Calculated properties

| Crystal | Space group | Theory | Remark | E$_f$ [eV per atom] |
|---|---|---|---|---|
| Pb$_6$S$_5$ | C2/m | LDA | doubtful: it includes the strain energy of another functional's geometry | -0.5 |
| Pd$_5$Ag$_2$ | C2/c | PET-OMat-S (machine-learned potential) | - | 0.0 |
| Sc$_3$Hf$_3$Ti$_2$N$_8$ | R$\bar{3}$m | SevenNet-0 (machine-learned potential) | - | -1.9 |
| MgGdAg | P$\bar{6}$2m | SevenNet-0 (machine-learned potential) | not the ground state | -0.3 |
| CrRh2 | I4/mmm | vdW-DF-C09 | doubtful: it includes the strain energy of another functional's geometry | -0.1 |
| V$_2$MnSn$_3$Si$_3$ | C2 | PBEsol | - | 0.0 |
| LaCu$_2$GaGe | P4/nmm | PBEsol | - | -0.6 |
| K$_3$MoO$_3$F$_3$ | R3 | LDA | doubtful: it includes the strain energy of another functional's geometry | -2.7 |
| AgIn$_4$ | I4/m | optB88-vdW | doubtful: it includes the strain energy of another functional's geometry | 0.1 |
| Fe$_2$Pd$_6$Ag | C2/m | LDA | doubtful: it includes the strain energy of another functional's geometry | 0.0 |
| Nb$_4$InC$_2$Bi | P$\bar{6}$m2 | HSE06 | doubtful: it includes the strain energy of another functional's geometry | -0.4 |
| Y$_6$PdCu$_5$ | Cmmm | r²SCAN+SOC | doubtful: it includes the strain energy of another functional's geometry | -0.4 |
| Pd$_2$Au$_7$CuSn$_6$ | Pm | r2SCAN | - | -0.1 |
| HfZrIn$_2$N$_4$ | Imma | r2SCAN | - | -0.8 |
| Os2PO5 | I41/amd | r2SCAN | - | -1.1 |
| Ta7VCr2Rh2 | Cm | PBEsol | - | -0.1 |